First-principles data

formula & case & functional & remark & C_Q (e²qQ/h) of ⁶⁷Zn [MHz] \\
\hline
InGaZnO₄ in a low-density amorphous state at 4.75 g/cm³ & Zn atom (bonded to 3 O; 2.67 Å from the defect) at interstitial H (charge -1; as a hydroxyl; nearest metals Ga at 2.4 Å, Zn at 2.7 Å, In at 2.7 Å, In at 2.9 Å and Ga at 2.9 Å) & LAK on r²SCAN geometries & such values missed their lab check; a learned potential made the glass; it may ionize in a larger cell; metals trap two of the electrons, and in HSE06 such forms are almost never as stable as charge +1 & 49.2 \\